Calculated properties

Compound, Symmetry, Case, Theory, Result
MoRh2Co, I4/mmm, -, PBEsol, volume per atom 13.1 Å3/atom
USb2O6, C2/m, "sheet, 2 layers thick", r²SCAN+D3(BJ), ionization potential 6.18 eV